Computed values

* PtRhTe3 (R-3m): r²SCAN+rVV10 formation energy -0.41 eV per atom
* Ti5Mn2N2 (I4/mmm): DFT-r2SCAN (remark: the magnetic order is undecided) maximum local moment m_max 0.90 μB, magnetisation μ_0M 0.00 T, modulus of the electron spin polarization P(E_F) 0.0 %